Calculated properties

| compound | space group | method | formation energy [eV/atom] |
|---|---|---|---|
| Rb2Sb2Te3S | P1, no. 1 | r²SCAN+rVV10 | -0.64 |